transition-state theory on rev-vdW-DF2//r2SCAN+rVV10 predicts that RuO4 adsorbed on a full inhibitor layer of CF3COOH (bound by CF3COOH + OH* → C2O2F3* + H2O; 3.4 per nm²), less one molecule per cell, on a-SiO<sub>2</sub> (4.1 OH/nm²) (surface cell area 1.45 nm²) (remark: not checked against measurements; one patch of a glass that a learned potential made; the slab has a lower form; with estimated vibrations) has a Arrhenius activation energy of molecular desorption (250 °C) of 0.26 eV, a log10 of the rate constant of molecular desorption in s⁻¹ (150 °C) of 12.2 and a log10 of the rate constant of molecular desorption in s⁻¹ (250 °C) of 12.9.

transition-state theory on rev-vdW-DF2//r2SCAN+rVV10 predicts that HfI4 adsorbed on a full inhibitor layer of acetic acid (bound by AcOH + NH2* → C2H3O2* + NH3; 4.3 per nm²), less one molecule per cell, on amorphous Si3N4 with 4.3 NH2 and 4.3 NH per nm² (1.16 nm² cell) (remark: not checked against measurements; one patch of a glass that a learned potential made; the slab has a lower form; with estimated vibrations) has a Arrhenius activation energy of molecular desorption (250 °C) of 1.47 eV, a log10 of the rate constant of molecular desorption in s⁻¹ (150 °C) of 1.1, a log10 of the rate constant of molecular desorption in s⁻¹ (250 °C) of 4.5 and a log10 of the rate constant of molecular desorption in s⁻¹ (350 °C) of 6.7.

transition-state theory on rev-vdW-DF2//r2SCAN+rVV10 gives (cyclopentadienyl)tris(dimethylamido)hafnium adsorbed on a full inhibitor layer of C6H6 (bound by C6H6 → C6H6*; 2.5 per nm²), less one molecule per cell, on bare Ru(0001) (1.57 nm² cell) (remark: not checked against measurements; with estimated vibrations) a Arrhenius activation energy of molecular desorption (250 °C) of 1.45 eV, a log10 of the rate constant of molecular desorption in s⁻¹ (150 °C) of 6.6, a log10 of the rate constant of molecular desorption in s⁻¹ (250 °C) of 9.9 and a log10 of the rate constant of molecular desorption in s⁻¹ (350 °C) of 12.1.